Simulation summary

- amorphous-phase InGaZnO4, O atom (neighbours Ga at 1.85 Å (which has 5 O), In at 2.08 Å (4 O), In at 2.10 Å (6 O); 3.79 Å from the defect) at an O vacancy (charge 0; the missing O was bonded to 3 In and 1 Ga; nearest metals In at 1.9 Å, In at 2.0 Å, In at 2.5 Å, Ga at 2.5 Å and Ga at 2.9 Å): r²SCAN with a full core hole (remark: such values missed their lab check; a learned potential made the glass) chemical shift of the O K absorption edge onset vs. the same atom with the defect absent 0.14 eV, O K-edge XAS spectral centroid relative to that of the same atom in the absence of the defect 0.12 eV